DFT results

Task: estimate the r2SCAN+rVV10 result for vacancy-ordered double perovskite rubidium hexabromopalladate.
Answer: ΔE_f -1.15 eV/atom